{"compound": "the gas-phase abstraction SiH(CH3)3 + Br → Si(CH3)3 + HBr", "method": "CCSD(T)//ωB97X-D3(BJ)", "ΔH of reaction at 298 K [kJ mol⁻¹]": 30.1}
{"compound": "Si0.5Ge0.5(100)-(2×1):H with one H per dimer atom", "system": "N atom (in C9H17N2Zr; bonded to 2 C and Zr; one of 2 alike) of the adsorbed product of the step Si-H* + ZrCp(NMe2)3 → Si-Zr(C5H5)(NMe2)2* + HNMe2, surface coverage 0.82 nm⁻²", "method": "r²SCAN ΔSCF on r²SCAN+rVV10 geometries", "remark": "its lab check passed, but had no case like this; one random arrangement of the alloy; the product may have lower forms", "binding energy Eb of the nitrogen 1s level with respect to the vacuum level of the surface without adsorbates (calibrated to one measured line) [eV]": 402.66}
{"compound": "amorphous In-Ga-Zn oxide (In:Ga:Zn = 4:2:3)", "system": "O atom (bonded to 2 In and 1 Ga; 3.10 Å from the defect) at an O vacancy (charge +2; the missing O was bonded to 1 In, 1 Ga and 1 Zn; nearest metals In at 2.3 Å, Zn at 2.7 Å, Zn at 2.7 Å, Ga at 3.2 Å and Ga at 3.4 Å)", "method": "r2SCAN", "remark": "such values missed their lab check; a learned potential made the glass; includes a lasting rearrangement of the glass", "¹⁷O quadrupole coupling C_Q (eQV_zz/h) [MHz]": 4.97, "electric-field-gradient (EFG) asymmetry η": 0.85}
{"compound": "partially F-terminated AlN(0001) (three F to every four top Al atoms)", "system": "surface Al atom (bonded to F and 3 N; 1.7 Å below the adsorbate-free surface's top heavy atom) beside intact adsorbed SiH4, surface coverage 1.00 nm⁻²", "method": "HSE06 ΔSCF on r²SCAN+rVV10 geometries", "remark": "its lab check passed, but had no case like this; the slab has an unscreened polarization field; the slab's own field lowers the top's lines by roughly 0.55 eV against the substrate's; a bond of the surface opens", "Al 2p3/2 CLS relative to the substrate component [eV]": -0.31}
{"compound": "CHCHCCHCHCHCCH* dissociation into CHCCHCHCHCCH* and CH* on Rh(100)", "method": "harmonic transition-state theory on optB88-vdW//rev-vdW-DF2", "remark": "the same calculation in rev-vdW-DF2 missed its lab check on barriers", "log₁₀ of the forward rate constant kf (s⁻¹) at 200 °C": 0.7, "log₁₀ of the forward rate constant kf (s⁻¹) at 300 °C": 3.0, "log₁₀ of the forward rate constant kf (s⁻¹) at 400 °C": 4.6, "log10 of the backward rate constant in site⁻¹ s⁻¹ at 300 °C and unit coverages": -2.1}
{"compound": "H2* → 2 H* on ethylbenzene-precovered Mo(321) (1.8 PhEt nm⁻²)", "system": "1.67 nm² cell, PhEt: ethylbenzene", "method": "RPBE//rev-vdW-DF2", "remark": "the clean surface's cell may differ in width", "transition-state destabilisation relative to the clean surface, both energies referenced to the gas (positive = less stable) [eV]": 0.25}
{"compound": "regular Si atom (as a self-trapping site) near the interface of SiO2 on Si3N4", "system": "site in the amorphous Si3N4 film, 5.4 Å off interface 1, CN = 4 (N)", "method": "HSE06", "remark": "one site in one model; the glass itself may hold the carrier; the carrier is trapped on other atoms nearby; not converged with the cell's size; this method missed its lab check; includes rebonding", "vertical trap level ET − EV(a-Si3N4) for charge -2 → -1 [eV]": 2.67, "E_relax after vertical transition (-2 → -1) [eV]": 1.36, "1D configuration coordinate offset ΔQ, charge states -1/-2 [amu^½ Å]": 3.5}
{"compound": "one additional C atom incorporated in an amorphous Ru37Ta37N26 matrix", "system": "averaged over the simulated samples", "method": "r²SCAN on a learned potential's geometries", "remark": "an unconverged hop may be higher; a learned potential made the glass", "mean jump length a along the easiest percolation path [Å]": 1.6}
{"compound": "aqueous Sn(OH)3-OSn(OH)3 + HF2⁻ reaction (Sn–O cleavage, SnO2 cluster model)", "system": "1 M etchant, no further explicit water, pathway beginning with the metal binding the incoming group", "method": "B3LYP-D4/C-PCM", "remark": "this method missed its lab check; the metal has fewer neighbors than in many solids, so may react far more easily than its film; the metal may hold too few waters; with so few waters the barrier may be far off; ωB97M-V's barriers on metals are below measured ones; forms with a further bridge, which can be much lower, were left out", "free energy rise between the two structures that determine the ωB97M-V barrier (25 °C) [kJ mol⁻¹]": 50.6}
{"compound": "reaction Zr(CH3O)(MeCp)2(CH3)* → Zr(CH3O)(MeCp)2* + CH3* on Si-terminated ZrSi2(021) (axes c < a < b)", "method": "harmonic transition-state theory on RPBE//rev-vdW-DF2", "remark": "only an estimate, as no saddle converged", "log₁₀ of the forward rate constant kf (s⁻¹) at 200 °C": 13.0, "log₁₀ of the forward rate constant kf (s⁻¹) at 300 °C": 13.1, "log₁₀ of the forward rate constant kf (s⁻¹) at 400 °C": 13.1, "log10 of the backward rate constant in site⁻¹ s⁻¹ at 300 °C and unit coverages": 9.3, "log10 of the fraction of gas-phase collisions with the surface that lead to reaction at 300 °C": -7.5}
{"compound": "(110) surface of MgF2", "system": "ligand transfer F* + AlCl2(CH3) → Cl* + AlFCl(CH3), which hands Cl to a top Mg atom (originally bonded to 5 F), cell area 1.58 nm²", "method": "r²SCAN+rVV10", "remark": "not checked against measurements", "ΔE_ads before reaction (negative if bound) [eV]": -2.34}
{"compound": "fluorinated anatase TiO2(101), with 10.3 F per nm²", "system": "reaction Ti* + 4 F* + 2 H(Me2amd)(g) → Ti vacancy + TiF2(Me2amd)2(g) + 2 HF(g) (Me2amd = N,N'-dimethylacetamidinate) at a top Ti atom (originally bonded to 4 O and 2 F), 1.16 nm² cell", "method": "r²SCAN+rVV10", "remark": "this method missed its lab check on which materials etch", "net reaction energy per atom removed [eV]": 4.57}
{"compound": "ZrN (zirconium mononitride)", "space_group": "Fm-3m", "system": "Ca_Zr", "method": "PBEsol on r²SCAN geometries", "remark": "not checked against measurements", "Ca impurity formation energy, referenced to bulk Ca and bulk Zr [eV]": 1.07}
{"compound": "O vacancy defect near the interface of an amorphous Al2O3 film with a β-Ga2O3(-201) substrate", "system": "3.3 Å into the β-Ga2O3 from interface 1, total charge +2, reaction: H in the O vacancy + H on a nearby anion → the vacancy + H2", "method": "HSE06", "remark": "one path at one site in one model; not checked against measurements", "activation energy of the forward reaction [eV]": 1.68, "backward barrier [eV]": 0.98, "ΔE = E_final − E_initial [eV]": 0.71}
{"compound": "bulk BAs (F-43m) in which C substitutes for 6.25% of the B (N_C = 2.3×10²¹ cm⁻³)", "system": "neutral dopants arranged periodically, fixed undoped r2SCAN cell, without spin-orbit interaction", "method": "TASK on r²SCAN geometries", "remark": "the same calculation in HSE06 missed its lab check", "computed bandgap shift upon doping, measured between the host-like band edges [eV]": -0.125}
{"compound": "the gas-phase ligand exchange HfF4 + GeH4 → HfHF3 + GeH3F", "method": "ωB97M-V//ωB97X-D3(BJ)", "remark": "not checked against measurements", "ΔH of reaction at 298 K [kJ mol⁻¹]": 158.0, "ΔG_rxn (100 °C, 1 bar) [kJ mol⁻¹]": 148.5, "ΔG_rxn (200 °C, 1 bar) [kJ mol⁻¹]": 146.0, "ΔG_rxn (300 °C, 1 bar) [kJ mol⁻¹]": 143.4, "ΔG_rxn (400 °C, 1 bar) [kJ mol⁻¹]": 140.8}